{"compound": "CsCdF3", "space_group": "R3c", "system": "on the lattice of CsPbF3", "method": "PBEsol", "mean distance d_avg of the 6 nearest atoms from the Cd site [angstrom]": 2.391}
{"compound": "Cd5Zn2O7", "space_group": "C2/m", "method": "PBEsol", "mean distance d_avg of the 6 nearest atoms from the Cd site [angstrom]": 2.329}
{"compound": "monoclinic CdV2O6", "space_group": "C2/m", "method": "PBE", "mean distance d_avg of the 6 nearest atoms from the Cd site [angstrom]": 2.317}